- Cd2TeSe (P-4m2): r2SCAN+rVV10 lattice thermal conductivity along a at 300 K by the Boltzmann equation in r2SCAN 3.63 W/(m K), lattice thermal conductivity along b at 300 K by the Boltzmann equation in r2SCAN 3.63 W/(m K), lattice thermal conductivity along c at 300 K by the Boltzmann equation in r2SCAN 3.48 W/(m K), free path beyond which half of the heat is carried at 300 K by the Boltzmann equation in r2SCAN 83.8 nm, mean lattice thermal conductivity with one isotope of each element at 300 K by the Boltzmann equation in r2SCAN 3.61 W/(m K), share of the heat-carrying phonons' scattering that is by four-phonon collisions at 300 K by the Boltzmann equation in r2SCAN 30.6 %
- B1 PbS, temperature: 300: self-consistent phonons (a learned potential corrected by r2SCAN, on DFT's structure as the potential relaxed it when warm) lowest static frequency in the superlattice at 300 K by SCPH in a potential corrected to r2SCAN 27 cm⁻¹, static frequency of the softest mode that doubles the cell at 300 K by SCPH in a potential corrected to r2SCAN 40 cm⁻¹, static frequency of the lowest optical mode at Γ at 300 K by SCPH in a potential corrected to r2SCAN 64 cm⁻¹, static frequency of the lowest optical mode at Γ, if it's polar, at 300 K by SCPH in a potential corrected to r2SCAN 64 cm⁻¹, anharmonicity σ, with zero-point motion, at 300 K by SCPH in a potential corrected to r2SCAN 0.37, vibrational free energy at 300 K by SCPH in a potential corrected to r2SCAN -62.2 meV per atom
- ordered Cd0.8Zn0.2S (R3m, rhombohedral): G0W0 with spin-orbit coupling calculated band gap 2.45 eV
- LiSrSb (Pnma, orthorhombic): G0W0 with spin-orbit coupling calculated band gap 1.51 eV
- AlAsO3 (R-3, rhombohedral): PBE0 electronic permittivity 2.78, lowest optical vibration at Γ 191 cm⁻¹, highest vibration at Γ, with the longitudinal shift 868 cm⁻¹
- orthorhombic Y2TiO5 (Pnma, orthorhombic), temperature: 300, mass of: Y, mass: 138.9: Boltzmann equation in r2SCAN, with Y's mass set to 138.9 share of the lattice thermal conductivity that is tunnelling between modes at 300 K by the Boltzmann equation in r2SCAN, with one element's mass changed 7.18 %, share of the heat-carrying phonons' scattering that is by four-phonon collisions at 300 K by the Boltzmann equation in r2SCAN, with one element's mass changed 2.9 %, free path beyond which half of the heat is carried at 300 K by the Boltzmann equation in r2SCAN, with one element's mass changed 71.9 nm, lattice thermal conductivity along a at 300 K by the Boltzmann equation in r2SCAN, with one element's mass changed 5.74 W/(m K), lattice thermal conductivity along b at 300 K by the Boltzmann equation in r2SCAN, with one element's mass changed 9.95 W/(m K), lattice thermal conductivity along c at 300 K by the Boltzmann equation in r2SCAN, with one element's mass changed 6.39 W/(m K)
- Mo3B (Cmcm, orthorhombic), (021) face: r²SCAN work function 4.57 eV
- orthorhombic SiAs2 (Pbam, orthorhombic): r2SCAN+rVV10 lowest optical vibration at Γ 20 cm⁻¹, highest vibration at Γ, with the longitudinal shift 445 cm⁻¹, static permittivity across the layers 9.09
- double perovskite Sr2YTaO6, (11-1) face: r²SCAN surface energy 1.21 J/m2
- Mg(OH)F (Pnma, orthorhombic): AMSET without the carriers' screening of phonons (r2SCAN's bands fitted to HSE06's, with spin-orbit coupling) share of polar phonons in the pure crystal's scattering of holes at 600 K 96 %, ratio of the best axis's peak power factor with holes at 600 K by AMSET to the worst axis's at that doping 486.1, peak power factor with holes at 600 K by AMSET along the best axis 4.5 μW/(cm K²), conductivity with 10¹⁹ holes per cm³ at 600 K by AMSET 1 S/cm, mobility with 10¹⁹ holes per cm³ at 600 K by AMSET 1 cm²/(V s)
- CdAlSbTe (R3m, rhombohedral): Slack's formula on r2SCAN+rVV10's elastic constants lattice thermal conductivity at 300 K by Slack's formula 4.1 W/(m K)
- HgAl4As4S (R3m): r²SCAN calculated band gap 1.63 eV